{"formula": "Ga on Si's site near the interface of amorphous SiO2 on amorphous InGaZnO4", "case": "1.0 Å into the amorphous SiO2 from interface 2, at a site bonded to 4 O", "xc": "HSE06", "remark": "one site in one model; shallow levels aren't counted", "stable charge state q at E_F = E_V (amorphous InGaZnO4) [e]": 1, "equilibrium charge state at E_F = E_C in a-InGaZnO4 [e]": -1}
{"formula": "O vacancy whose neighbors include 2 N in place of 2 O, near the interface of a-Al2O3 on a-InGaZnO4", "case": "0.4 Å into the amorphous Al2O3 from interface 2", "xc": "HSE06", "remark": "one site in one model; shallow levels aren't counted; involves a charge at which two N have bonded as N2 or its anion; the defect moves or rebonds away from this site; includes a wider rearrangement of the stack", "stable charge state q at E_F = E_V (amorphous InGaZnO4) [e]": 6}